First-principles data

clean Si(001)-2×1, calculated in a cell of four dimers, reaction GeH4(g) → GeH3* + H* (dissociative adsorption) at the two atoms of one dimer (bare Si and bare Si), 1.18 nm² cell by transition-state theory on RPBE//r2SCAN+rVV10 (remark: r2SCAN+rVV10 missed its lab check on barriers) -> log10 r (r in s⁻¹ per free site), from the gas phase at 1 Torr and 400 °C 0.1, log10 r (r in s⁻¹ per free site), from the gas phase at 1 Torr and 600 °C 0.8, log10 r (r in s⁻¹ per free site), from the gas phase at 1 Torr and 800 °C 1.2, log10 r (r in s⁻¹ per free site), from the gas phase at 1 Torr and 1000 °C 1.6
dried amorphous SiO2, with strained, exposed Si and 1.4 free OH per nm², reaction O-H* + HfCl4 → O-HfCl3* + HCl (first ligand exchange), 1.45 nm² cell by transition-state theory on RPBE//r2SCAN+rVV10 (remark: r2SCAN+rVV10 missed its lab check on barriers; a higher saddle may lie on the way; a lower path may exist; one patch of a glass that a learned potential made) -> log10 r (r in s⁻¹ per free site), from the gas phase at 1 Torr and 200 °C -7.4, log10 r (r in s⁻¹ per free site), from the gas phase at 1 Torr and 300 °C -6.0, log10 r (r in s⁻¹ per free site), from the gas phase at 1 Torr and 400 °C -4.9